Calculated properties

rev-vdW-DF2 predicts that MoOCl4 adsorbed on Ir(111), with a quarter layer of O in fcc hollows (2×2) (coverage 0.98 per nm², intact) (remark: at best metastable, as a reacted form is lower in r2SCAN+rVV10) has a shortest bond from adsorbate Mo to surface O of 2.05 Å.

r2SCAN+rVV10 gives MoCl5 adsorbed on hydroxylated α-cristobalite SiO2(101) with 4.9 single Si–OH groups per nm² (coverage 0.61 × 10¹⁴ cm⁻², molecular state) a shortest bond from adsorbate Mo to surface O of 2.28 Å, a minimum H-bond length, surface O-H···Cl (H···acceptor distance) of 2.46 Å and a largest change in d(Mo–Cl) from the free to the adsorbed molecule of -0.087 Å.

rev-vdW-DF2 predicts that Mo(NMe2)4 adsorbed on Mo(110), with half a layer of O in threefold hollows (2×1) (coverage 0.89 × 10¹⁴ cm⁻², molecular state) has a shortest bond from adsorbate Mo to surface O of 2.15 Å.

vdW-DF2 predicts that MoO2Cl2 adsorbed on Ru(0001), with a quarter layer of O in hcp hollows (2×2) (coverage 0.99 per nm², intact) (remark: at best metastable, as a reacted form is lower in r2SCAN+rVV10) has a shortest bond from adsorbate Mo to surface O of 2.03 Å.